{"compound": "α-cristobalite SiO2(101) with 4.9 single silanols per nm²", "system": "C atom (in C2H2; bonded to H and C, and to O of the surface) of reacted C2H2 (turned into C2H3O (with OH from the slab, on Si)), coverage 0.61 per nm²", "method": "r2SCAN ΔSCF on r2SCAN+rVV10 geometries", "remark": "not checked against measurements; other products may be lower", "core-level C 1s binding-energy shift (relative to C bonded to H and C in gaseous C2H2) [eV]": 0.82, "initial-state part of the C 1s shift (relative to C bonded to H and C in gaseous C2H2) [eV]": 2.32, "final-state (screening) part of the C 1s shift (relative to C bonded to H and C in gaseous C2H2) [eV]": -1.50}